{"formula": "diamond cubic Si", "sg": "Fd-3m, #227", "case": "S–C complex (S(Si)–C(i)), charge +1, spin 1/2, about Cs symmetry, nucleus: Si with 1 S at 2.26 Å and 3 Si at 2.32 to 2.38 Å, 3.25 Å from the atom with the most spin, mean of 2 alike", "xc": "PBEsol on HSE06 geometries", "remark": "another electronic state than HSE06's; the isotropic part lacks core polarization", "Si-29 contact hyperfine constant [MHz]": -16.7, "anisotropic part b of the silicon-29 hyperfine interaction (where A∥ = a + 2b) [MHz]": -1.46}
{"formula": "4H-SiC", "sg": "P63mc", "case": "N on C's site next to a vacancy of C, 4H polytype, charge 0, spin 1/2, on the hexagonal site of C and the quasi-cubic site of C, about Cs symmetry, nucleus: Si with 2 C at 2.01 Å and 3 Si at 2.37 to 2.63 Å, 2.63 Å from the atom with the most spin", "xc": "r2SCAN on HSE06 geometries", "remark": "the isotropic part lacks core polarization", "Si-29 contact hyperfine constant [MHz]": 78.2, "anisotropic part b of the silicon-29 hyperfine interaction (where A∥ = a + 2b) [MHz]": -8.90}
{"formula": "low quartz (SiO2)", "case": "B–Ge complex (B(Si)–Ge(Si)), charge 0, spin 1/2, about C1 symmetry, nucleus: Si with 4 O at 1.61 to 1.62 Å, 3.92 Å from the atom with the most spin", "xc": "DFT-HSE06", "remark": "the isotropic part lacks core polarization", "Si-29 contact hyperfine constant [MHz]": 0.55, "anisotropic part b of the silicon-29 hyperfine interaction (where A∥ = a + 2b) [MHz]": -0.24}
{"formula": "β-Si3N4", "sg": "P63/m", "case": "Ga on Si's site, charge 0, spin 1/2, about Cs symmetry, nucleus: Si with 4 N at 1.72 to 1.74 Å, 4.22 Å from the atom with the most spin, mean of 2 alike", "xc": "r2SCAN on HSE06 geometries", "remark": "the isotropic part lacks core polarization", "Si-29 contact hyperfine constant [MHz]": 1.73, "anisotropic part b of the silicon-29 hyperfine interaction (where A∥ = a + 2b) [MHz]": -0.15}